{"compound": "model 3 of the (Si2O)≡Si• dangling bond near the Si(001)/SiO₂ interface", "system": "0.7 Å into the Si from interface 2, total charge 0, reaction: Si-H + HF → Si-F + H2", "method": "RPBE", "remark": "one path at one site in one model; an end point may not be fully relaxed; not checked against measurements", "energy of the initial state relative to the neutral passivated site alone and HF in the gas [eV]": 0.58, "energy of the transition state relative to the neutral passivated site alone and HF in the gas [eV]": 1.77, "reaction energy from separated reactants to separated products [eV]": -0.80}